Calculated properties

hexagonal KZnSb (space group P6̄m2) was studied in LDA+SOC (remark: doubtful: the gap is so narrow that the bands may be crossed or inverted), where its computed band gap equals 0.13 eV.
Within DFT (r2SCAN), rock-salt CaSe (space group Fm-3m) (at 1.5 GPa) is found to have a computed band gap of 2.47 eV. Experimentally, CaSe (NaCl structure, Fm-3m) at ambient pressure has a band gap of 3.85 eV (2 K, indirect, X-Gamma).
β-lithium antimonide (shear strain of +3.6% between the [001] and [110] directions) was studied in HSE06@PBE, where its computed band gap equals 1.10 eV. In the lab, unstrained Li3Sb (β, Fm-3m) shows a band gap of 1.25 eV.
Within GW (G0W0 from PBE), diamond (carbon) (P = 16 GPa) is found to have a computed band gap of 5.58 eV. Experiment gives C (diamond, Fd-3m) at ambient pressure a band gap of 5.4 eV (298 K).